formula & symmetry & method & remark & ΔE$_{mix}$ vs. Cmc21 InAlSe$_3$ and Cmc21 GaAlSe$_3$ [meV per atom] \\
\hline
monoclinic ordered In$_{0.5}$Ga$_{0.5}$AlSe$_3$ & #8 & LDA & doubtful: it includes the strain energy of another functional's geometry & 3.068 \\